We ran DFT-r2SCAN on the titanium indium nitride Ti₆In₂N (P4/mmm, no. 123) and found that its formation energy is -0.6 eV/atom. We ran r²SCAN-L on the Ti-Pt compound TiPt₇ (Fm3̄m, no. 225) (remark: doubtful: it includes the strain energy of another functional's geometry) and found that its formation energy is -0.4 eV/atom.